When a supported Sb_3 cluster on θ-TaN(0001) terminated by a complete NH layer at the next N positions (most stable isomer not lying flat on the surface) is calculated with PBEsol (remark: an idealized termination), the shortest Sb-Sb distance in the cluster is 2.73 Å, the distance to the nearest surface H atom is 2.79 Å, the q_B(cluster) is -0.20 e, the net Hirshfeld spin moment of the cluster is 1.1 Bohr magnetons and the energy to detach the cluster from the support with its shape held frozen (positive if bound) is 0.41 eV. We ran r2SCAN+rVV10 on a 5-atom Sb cluster on bare CoSi2(111), ending in a Si-Co-Si trilayer (lowest flat-lying form) and found that its shortest Sb-Sb distance in the cluster is 2.98 Å, its distance to the nearest surface Co atom is 2.59 Å, its q_B(cluster) is 0.51 e, its net Hirshfeld spin moment of the cluster is 0.0 Bohr magnetons and its energy to detach the cluster from the support with its shape held frozen (positive if bound) is 12.35 eV.